Computed values

1. Ag₂ScGaSe₄ (space group I-4, No. 82): HSE06 (remark: without LO-TO splitting) top zone-centre optical mode 276 1/cm
2. Ba₂SrPbS₄ (space group P2/m, No. 10), on the lattice of Ba2SrPbSe4: PBEsol (remark: without LO-TO splitting) top zone-centre optical mode 208 1/cm
3. B₇P₂As₃Sb₂ (space group R3m, No. 160), +1.2% biaxial strain in the (11-20) plane: r2SCAN (remark: without LO-TO splitting) top zone-centre optical mode 754 1/cm
4. La₂PTe (space group R-3m, No. 166): SG4 (remark: without LO-TO splitting) top zone-centre optical mode 254 1/cm
5. HfZrTiSe₆ (space group P3m1, No. 156), on the lattice of HfZrTiS6: r2SCAN+D3(BJ) (remark: without LO-TO splitting) top zone-centre optical mode 315 1/cm
6. CdHe₂TiF₆ (space group Fm-3m, No. 225): LDA (remark: without LO-TO splitting) top zone-centre optical mode 682 1/cm
7. Ni₃C (space group R-3c, No. 167): r2SCAN (remark: without LO-TO splitting) top zone-centre optical mode 686 1/cm
8. Al₂B₂P₃As (space group P3m1, No. 156): PET-OMat-S (machine-learned potential) (remark: without LO-TO splitting) top zone-centre optical mode 711 1/cm